Calculated properties

gas-phase dissociative ionization e⁻ + SiMe3(StBu) → SiMe2(StBu) + CH3⁺ + 2 e⁻ by ωB97M-V//ωB97X-D3(BJ) (remark: not checked against measurements) → thermochemical onset at 0 K 13.63 eV